First-principles data

B3SbAs2(010) surface (Imm2), 10.5 Å film by PET-OMat-S (machine-learned potential) -> γ_surf 1.49 J m-2
SnPbGe2 (tin lead germanide) (Pmn21), (100) slab, 6.6 Å film by DFT (PBEsol) -> γ_surf 0.65 J m-2
CdSbS2Cl(001) surface (Pnma), 12.8 Å film by PET-OMat-S (machine-learned potential) -> γ_surf 0.21 J m-2
ZrPtGe (zirconium platinum germanide) (F-43m), (110) slab, 8.7 Å film by SevenNet-0 (machine-learned potential) -> γ_surf 1.28 J m-2